Simulation summary

SnTiNbTaS8 in P-1, #2; HSE06+D3(BJ) (remark: doubtful: the cell and its end members may not have kept one structure); E_mix (ref. Nb2TiSnS8 and Ta2TiSnS8, both P-1) -1.983 meV/atom